Computed values

Q: What does PBEsol give for KLaTi2O6 in C2/m (+2% uniaxial strain along [010])?
A: The wavenumber of the lowest-lying optical phonon at the Brillouin zone centre (negative if imaginary) is 27.62 cm-1, the mean electronic dielectric constant ε_∞ is 3.746 and the orientationally averaged refractive index in the long-wavelength limit is 1.935.